Compound  Functional  Remark  Result
molybdenum(100)/Ba3As2O8(01-12) interface  r2SCAN+rVV10 with HSE06 band edges  this method failed a lab check: a barrier's change between two metals on one substrate  ΦBn 1.64 eV; ΦBp 4.63 eV
Cu(001) on MgF2(110) (rutile structure)  r2SCAN+rVV10 with HSE06 band edges  -  ΦBn 2.79 eV
SrNb4O6(001)/silicon diselenide (010) interface  r2SCAN+rVV10 with HSE06 band edges  this method failed a lab check: a barrier's change between two metals on one substrate  ΦBn 0.285 eV; ΦBp 2.37 eV
1L MoSSe (Se side down) supported on rhodium ditelluride  r2SCAN+rVV10 with HSE06 band edges  this method failed a lab check: a barrier's change between two contacts, against spectra  ΦBn 1.17 eV; ΦBp 0.780 eV
iron platinum (100)/copper gallium sulfide (110) interface  r2SCAN+rVV10 with HSE06 band edges  this method failed a lab check: a barrier's change between two metals on one substrate  ΦBn 1.01 eV; ΦBp 1.18 eV
tantalum(110)/CaMg2As2(0001) interface, coincidence cell 3  r2SCAN+rVV10 with HSE06 band edges  this method failed a lab check: a barrier's change between two metals on one substrate  ΦBn 0.415 eV; ΦBp 1.43 eV
Bi on Si(111)  r2SCAN with HSE06 band edges  -  ΦBn 0.628 eV; ΦBp 0.491 eV
δ-NbN(100)/TcP3(100) interface  r2SCAN+rVV10 with HSE06 band edges  this method failed a lab check: a barrier's change between two metals on one substrate  ΦBn 0.174 eV; ΦBp 0.776 eV
monolayer SnS on Cu(111)  r2SCAN+rVV10 with HSE06 band edges  this method failed a lab check: a barrier's change between two contacts, against spectra  ΦBn 0.891 eV; ΦBp 1.25 eV
gold(111)/magnesium oxide (100) interface, coincidence cell 2  r2SCAN+rVV10 with HSE06 band edges  this method failed a lab check: a barrier's change between two metals on one substrate  ΦBn 4.44 eV; ΦBp 2.25 eV
NdMg2(111)/tetragonal hafnium oxide (101) interface  r2SCAN+rVV10 with HSE06 band edges  this method failed a lab check: a barrier's change between two metals on one substrate; 4f levels left out  ΦBn 1.66 eV; ΦBp 4.65 eV
Pd5B2(100)/tin niobate (100) interface  r2SCAN+rVV10 with HSE06 band edges  this method failed a lab check: a barrier's change between two metals on one substrate  ΦBn 0.725 eV; ΦBp 1.76 eV
Ti2AlN(0001)/copper gallium oxide (01-12) interface  r2SCAN+rVV10 with HSE06 band edges  this method failed a lab check: a barrier's change between two metals on one substrate  ΦBn 0.568 eV; ΦBp 1.87 eV
titanium nitride (001)/ZrO2-terminated barium zirconate (001) (cubic perovskite structure)  r2SCAN+rVV10 with HSE06 band edges  -  ΦBn 0.926 eV
zirconium(0001)/hexagonal molybdenum disulfide (0001) interface  r2SCAN+rVV10 with HSE06 band edges  this method failed a lab check: a barrier's change between two metals on one substrate  ΦBn 0.687 eV; ΦBp 0.759 eV
Pm-3m SmRh(100) on I4/mmm CaO2(001)  r2SCAN+rVV10 with HSE06 band edges  this method failed a lab check: a barrier's change between two metals on one substrate; 4f levels left out  ΦBn 1.80 eV; ΦBp 3.30 eV
vanadium nitride (100)/aluminum antimonide (100) interface  r2SCAN+rVV10 with HSE06 band edges  this method failed a lab check: a barrier's change between two metals on one substrate  ΦBn 1.15 eV; ΦBp 0.400 eV
AlB2-type yttrium disilicide (10-11)/InGaSb2(100) [zincblende (110)] interface  r2SCAN+rVV10 with HSE06 band edges  this method failed a lab check: a barrier's change between two metals on one substrate  ΦBn 0.0470 eV; ΦBp 0.0654 eV
hexagonal carbon(0001)/calcium cyanamide (01-12) interface  r2SCAN+rVV10 with HSE06 band edges  this method failed a lab check: a barrier's change between two metals on one substrate  ΦBn 4.08 eV; ΦBp 0.772 eV
indium(101)/sodium chloride (110) (rock salt structure)  r2SCAN+rVV10 with HSE06 band edges  -  ΦBn 2.43 eV
1L gallium(II) sulfide supported on bismuth(0001)  r2SCAN+rVV10 with HSE06 band edges  this method failed a lab check: a barrier's change between two contacts, against spectra  ΦBn 0.422 eV; ΦBp 2.85 eV
aluminum(110)/Bi4O7(010) interface, coincidence cell 3  r2SCAN+rVV10 with HSE06 band edges  this method failed a lab check: a barrier's change between two metals on one substrate  ΦBn 0.387 eV; ΦBp 1.70 eV
Cu(111) on TiO2-ended BaTiO3(001) (cubic perovskite structure)  r2SCAN+rVV10 with HSE06 band edges  -  ΦBn 0.0224 eV
Fm-3m NbN(100) on I4/mmm Ca4Sb2O(001)  r2SCAN+rVV10 with HSE06 band edges  this method failed a lab check: a barrier's change between two metals on one substrate  ΦBn 0.213 eV; ΦBp 1.15 eV